Calculated properties

When Cr on In's site in InAl3P4 (space group P-43m) (an ordered alloy) is calculated with HSE06 hybrid DFT, the distance from the Cr atom to its nearest neighbour, P (charge -2) is 2.44 Å and the displacement of the Cr atom from the lattice site (charge -2) is 0.00 Å.